Calculations on TaNbPt2 in C2/m with BEEF-vdW yield a D(E) averaged from about 0.2 eV below to about 0.2 eV above E_F of 0.870 states/eV per atom. With DFT-PBEsol, we obtain for VMnSi2 in F-43m a D(E) averaged from about 0.2 eV below to about 0.2 eV above E_F of 0.736 states/eV per atom, an average band velocity magnitude at E_F of 3.135 10⁵ m/s, a near-E_F spin polarization of 34.00 %, a C11 of 172.3 GPa, a C12 of 186.8 GPa and a C44 of 107.7 GPa. Calculations on MoV2S6 in R-3, rhombohedral (keeping the MoSn2S6 lattice) with r2SCAN-L yield a D(E) averaged from about 0.2 eV below to about 0.2 eV above E_F of 0.670 states/eV per atom, a near-E_F spin polarization of 99.21 % and a largest local magnetic moment (spin contribution) of 1.951 μ_B. Calculations on Ba2HFBr2 in P-4m2, tetragonal with hybrid DFT (HSE06) yield a theoretical lowest direct band-gap energy E_dir of 4.925 eV and a reciprocal of the direction-averaged inverse hole effective mass of 1.716 m_0. Calculations on BaGaAlSe4 in P4/nbm, tetragonal with rev-vdW-DF2 yield a formation energy of -1.22 eV atom⁻¹. With DFT (r2SCAN), we obtain for Fe5Ge in Cmmm, orthorhombic a D(E) averaged from about 0.2 eV below to about 0.2 eV above E_F of 0.547 states/eV per atom, a near-E_F spin polarization of -40.58 % and a largest local magnetic moment (spin contribution) of 2.805 μ_B. Calculations on Pb2O3 in P21/c (at 8 GPa) with hybrid DFT (HSE06) yield a theoretical lowest direct band-gap energy E_dir of 2.165 eV. With DFT (LDA), we obtain for CsClF6 in R-3m (+2% uniaxial strain along [11-20], other dimensions held) an energy relative to the unstrained structure of 0.568 meV per atom and a tension-positive uniaxial stress of 0.528 GPa. Calculations on SrCaNI in P-3m1, trigonal with PET-MAD-S 1.6 (machine-learned potential) yield a Voigt–Reuss–Hill shear modulus of 31.23 GPa, a Young's modulus E in the Hill approximation of 77.13 GPa, a C11 of 96.45 GPa, a C12 of 32.71 GPa, a C13 of 21.44 GPa and a C33 of 93.22 GPa. With PBEsol+SOC, we obtain for NiCu in Pmma, orthorhombic (keeping the PtCu lattice) a net magnetic moment μ of 0.16 μB per atom. With EAM (force field), we obtain for Fe7Al2 in P-3m1, trigonal (+3.6% isotropic strain within the (0001) plane) an energy relative to the unstrained structure of 28.48 meV per atom and a mean in-plane normal stress in the tension-positive convention of 9.521 GPa. With DFT-PBEsol, we obtain for Cd2Mg2STe3 in Pmm2, orthorhombic an electron effective mass m* of 0.13 m_0. With DFT (LDA), we obtain for CaGaAlSe2S2 in P21 (+1.6% biaxial strain in the (010) plane) an atomic volume of 23.9 Å^3/atom. Calculations on L21 ZrRu2Sn (+0.5% isotropic strain within the (001) plane) with DFT (r2SCAN) yield a D(E) averaged from about 0.2 eV below to about 0.2 eV above E_F of 0.086 states/eV per atom, an energy relative to the unstrained structure of 1.023 meV per atom and a mean in-plane normal stress in the tension-positive convention of 1.963 GPa. With AM05, we obtain for K4Cu3Ag in Pmm2, orthorhombic a D(E) averaged from about 0.4 eV below to about 0.4 eV above E_F of 0.362 states/eV per atom. With DD-r2SCANH, we obtain for B2NP in Pmc2_1, orthorhombic a theoretical energy gap of 1.89 eV. Calculations on CdScS2 in R-3m, rhombohedral (keeping the MgScS2 lattice) with DFT (LDA) yield a lowest optical phonon frequency at Γ (imaginary shown as negative) of 125.8 cm⁻¹. Calculations on SrAgCuGe2 in I-4m2, tetragonal with DFT-PBEsol yield a formation energy of -0.37 eV atom⁻¹. Calculations on Al4CN2O in I-42m, tetragonal with TM yield a theoretical lowest direct band-gap energy E_dir of 2.498 eV. With OFR2, we obtain for TiWN2 in Pmmn (remark: doubtful: it includes the strain energy of another functional's geometry) a formation energy of -1.19 eV atom⁻¹. Calculations on CaSc2Pt3 in P4/mmm, tetragonal with DFT (r2SCAN) yield a D(E) averaged from about 0.2 eV below to about 0.2 eV above E_F of 0.523 states/eV per atom. With AM05, we obtain for TaNbWSi6 in P2, monoclinic a formation energy of -0.59 eV atom⁻¹. With DFT (r2SCAN), we obtain for SrNiP in P-6m2, hexagonal (keeping the SrPtP lattice) a mean NN distance of 2.670 angstrom and an average of the 3 shortest interatomic distances from the Ni site of 2.365 angstrom. With hybrid DFT (HSE06), we obtain for Ru3CN2 in Amm2 (on the lattice of Ta3CN2) a D(E) averaged from about 0.2 eV below to about 0.2 eV above E_F of 0.418 states/eV per atom.